crystal & space group & system & theory & calculated band gap [eV] \\
\hline
triclinic AgInSe2SnTe2 & P1 & - & M06-HF & 6.03 \\
monoclinic ordered Zn1.5Cd0.5OS & C2 & (001)-plane biaxial strain: +3% & HSE03 & 1.81 \\